First-principles data

At the HSE06 level, VRhIn2Zn2O9 [Cm] shows a magnetic moment of 0.0 μB/atom. According to r2SCAN, OsBeSi [I4mm] has a magnetic moment of 0.0 μB/atom. At the r2SCAN level, ScMoC2 [P63/mmc] shows a magnetic moment of 0.0 μB/atom. At the r2SCAN+U level, VPrO4 [I41/amd] (remark: 4f moments left out) shows a magnetic moment of 0.0 μB/atom. According to r2SCAN, AuSi [Pmma] has a magnetic moment of 0.0 μB/atom. At the r2SCAN+rVV10 level, Sn5Hf3S12 [R-3m] shows a magnetic moment of 0.0 μB/atom. At the r2SCAN+rVV10 level, LuB [R-3m] shows a magnetic moment of 0.0 μB/atom. According to r2SCAN, ZnAg2O2 [P21/c] has a magnetic moment of 0.0 μB/atom. According to r2SCAN+rVV10, CdCu2P8 [P21/c] has a magnetic moment of 0.0 μB/atom. At the r2SCAN+rVV10 level, β-MnS [F-43m] shows a magnetic moment of 0.0 μB/atom. According to r2SCAN+U+rVV10, NiMgO2 [R-3m] has a magnetic moment of 0.0 μB/atom. At the r2SCANh level, WTaSi4 [P4/mmm] shows a magnetic moment of 0.0 μB/atom. At the LDA level, LaRuRh2Si2 [Imma] shows a magnetic moment of 0.0 μB/atom. According to r2SCAN+U, cubic Ag2O [Pn-3m] has a magnetic moment of 0.0 μB/atom. According to r2SCAN+rVV10, ScAsS3 [P21/m] has a magnetic moment of 0.0 μB/atom. According to r2SCAN, AlIrNb6 [Pm-3] has a magnetic moment of 0.0 μB/atom. According to r2SCAN, PtCo2 [I4/mmm] has a magnetic moment of 1.5 μB/atom. At the r2SCAN level, double perovskite ReCoBa2O6 shows a magnetic moment of 0.0 μB/atom. According to r2SCAN+U, Mo2ZnF8 [P-1] has a magnetic moment of 0.0 μB/atom. According to r2SCAN, BiSb3 [P2/m] has a magnetic moment of 0.0 μB/atom. At the HSE06+D3 level, 1T-HfS2 shows a magnetic moment of 0.0 μB/atom. According to HSE06, Cs2TlCdGaTe4 [P212121] has a magnetic moment of 0.0 μB/atom. According to r2SCAN, FeB-type HfB has a magnetic moment of 0.0 μB/atom. At the r2SCAN+rVV10 level, TiIn2S5 [C2/m] shows a magnetic moment of 0.0 μB/atom.